## bare Mo(110) versus amorphous SiO2 with 4.1 OH per nm², initial uptake of MoCl5 after the inhibitor pyridine (100 Pa; a full layer wherever it stays), precursor at 10 Pa
transition-state theory on r²SCAN+rVV10 (no better than guessing on published processes) results
remark: this method missed its lab check on sticking probabilities; first steps on ideal surfaces, not a film's selectivity; one patch of a glass that a learned potential made; the slab has a lower form; this approach missed its lab check on selectivity; uptake on Mo(110) may be too high; uptake on SiO2 may be too low
log10 of the uptake selectivity for Mo(110) over SiO2 (ratio of rates) at 250 °C: 1.0
log10 of the uptake selectivity for Mo(110) over SiO2 (ratio of rates) at 400 °C: 1.8